{"formula": "ordered WS1.5Se0.5", "sg": "Cm", "case": "-1.5% uniaxial strain parallel to [010]", "xc": "vdW-DF-C09", "calculated Eg [eV]": 0.87}
{"formula": "VWTe4", "case": "sheet, in the TaWTe4 lattice", "xc": "WC", "calculated Eg [eV]": 0.00}